- tetragonal MoB (110) surface, 4.4 Å film: LDA workfunction 5.05 eV
- delta′-Ti2N (I41/amd), (001) surface, 4.4 Å film: PBE workfunction 3.31 eV
- pyrite-type CuS2 (001) surface, 11.4 Å film: PBEsol workfunction 5.18 eV
- tetragonal Al2RhIr (110) surface (#123), 8.4 Å film: LDA workfunction 5.23 eV
- rhombohedral TaVC2 (10-10) surface (#166), 3.5 Å film: LDA workfunction 4.26 eV
- rutile-type MoO2 (001) surface, 6.7 Å film: PBEsol workfunction 4.06 eV; vs experiment: MoO2 (P21/c): work function = 5.9 eV (photoemission spectroscopy)
- ZrTiN (Cmmm), (100) surface, 13.9 Å film: PBEsol workfunction 3.61 eV
- hexagonal AlBaSi (11-20) surface (#187), 6.4 Å film: r2SCAN workfunction 3.07 eV
- 3R-CaSi2 (11-20) surface (#166), 7.6 Å film: r2SCAN workfunction 3.57 eV
- WMoSi4 (Cmmm), (010) surface, 11.8 Å film: AM05 workfunction 4.36 eV
- tetragonal ordered FeS0.5Se0.5 (#99), isolated sheet, 3 layers: LDA (remark: doubtful) workfunction 5.05 eV
- monoclinic ordered Hf0.5Ti0.5SSe (#6), isolated sheet, 2 layers: LDA workfunction 5.80 eV
- CoNiGeSi (P21), (100) surface, 13.7 Å film: PBE workfunction 4.57 eV
- orthorhombic FeCo (010) surface (#65), 8.1 Å film: RPBE workfunction 4.51 eV
- MnP-type PtGe (Pnma), (001) surface, 12.1 Å film: AM05 workfunction 4.48 eV
- monoclinic Al5Ni (100) surface (#12), 20.0 Å film: PBEsol workfunction 4.13 eV